First-principles data

With DFT (r2SCAN), we obtain for orthorhombic La3Ir2Sn7 (space group Cmmm, no. 65) an electrons per atom (filled shells, La 5d) of 2.2, a band centre from the Fermi level (filled shells, La 5d) of -2.41 eV, an electrons per atom (filled shells, La 4f) of 0.2, a band centre from the Fermi level (filled shells, La 4f) of -1.36 eV, an electrons per atom (filled shells, Ir 5d) of 8.2 and a band centre from the Fermi level (filled shells, Ir 5d) of -2.82 eV.